Task: estimate the GGA-PBEsol result for InTiHf2B4 (P-6m2, no. 187).
Answer: formation energy from the elements -0.9 eV per atom

Q: What does r2SCAN+rVV10 give for HfRaSe3 (C2/m, no. 12)?
A: The crystal density is 7.34 g/cm³, the energy relative to the most stable decomposition products is -17 meV/atom and the cohesive energy of the solid is 5.18 eV per atom.

Q: What does r2SCAN+rVV10 give for the (102) surface of GeTe3 (P4/mmm, no. 123) (remark: perhaps lowered by a distortion)?
A: The E_surf is 0.2 J m-2.

Task: estimate the Boltzmann equation in the hybrid HSE06 result for ScAsS3 (Pnma, no. 62) (temperature: 300) (remark: relaxed again to a c axis 10% longer than its try's).
Answer: direction-averaged lattice thermal conductivity κ_lat at 300 K from the HSE06 phonon BTE 5.04 W/(m·K), HSE06-BTE phonon thermal conductivity at 300 K, minimised over all directions 1.82 W/(m·K), max-to-min anisotropy ratio of the phonon thermal conductivity at 300 K from HSE06 BTE calculations 5.79, HSE06 mean relative line width of the phonon modes at 300 K from the Peierls-Boltzmann equation 1.59 % and κC/(κP + κC) at 300 K (phonon BTE, HSE06) 3.59 %

Task: estimate the HSE result for HfPbF6 (Cmme, no. 67).
Answer: calculated minimum direct band gap 6.63 eV

Q: What does Boltzmann equation in PET-MAD, on a structure that the potential relaxed and DFT didn't give for AlInSiO4 (R3c, no. 161) (temperature: 300)?
A: The κC/(κP + κC) at 300 K (phonon BTE, ML potential) is 24.14 %, the four-phonon scattering rate normalized to the total rate for heat-carrying phonons at 300 K (BTE with MLP force constants) is 13.2 %, the Λ50 at 300 K (phonon BTE, MLIP) is 25.0 nm, the MLIP lattice thermal conductivity in the a direction at 300 K from the phonon BTE is 1.86 W/(m·K), the κ_lat along the b axis at 300 K from the phonon Boltzmann equation with a machine-learned potential is 1.86 W/(m·K) and the κL along c at 300 K (MLIP-BTE) is 1.98 W/(m·K).

Q: What does r2SCAN+rVV10 give for the (311) surface of β-GeTe?
A: The E_surf is 0.4 J m-2.

Task: estimate the r²SCAN result for La4Rh6O19 (I23).
Answer: crystal density 6.80 g/cm³, energy relative to the most stable decomposition products 10 meV/atom, cohesive energy of the solid 5.44 eV per atom and D(EF) 0.28 per eV per atom